Task: estimate the r2SCAN meta-GGA result for O6 Sc2 Si1 Sr1 (C2, no. 5).
Answer: total magnetic moment per atom 0.00 Bohr magnetons per atom

Task: estimate the r2SCAN+rVV10 result for S7 Se1 Sn8 (R3, no. 146).
Answer: total magnetic moment per atom 0.00 Bohr magnetons per atom

Q: What does r2SCAN meta-GGA give for LiMgCr6GaC3 (P312)?
A: The max. atomic moment is 2.09 Bohr magnetons, the saturation magnetization is 0.00 T, the Fermi-level spin polarization magnitude is 0.00 % and the energy gain of the FM state over the most stable alternative spin configuration is -96 meV per magnetic atom.

Task: estimate the r2SCAN meta-GGA result for Fe4Be21B3 (R-3m).
Answer: calculated band gap 0.00 eV